Simulation summary

rhombohedral ZrCaN2 (space group R-3m) (lattice fixed to that of SrZrN2) was studied in SevenNet-0 (machine-learned potential), where its lowest optical phonon at the zone centre (negative if imaginary) equals 45.97 cm⁻¹.

Within rVV10, monoclinic C38H22 (space group P2_1/c) (remark: doubtful: the cell isn't fully relaxed) is found to have a lowest optical phonon at the zone centre (negative if imaginary) of 31.75 cm⁻¹.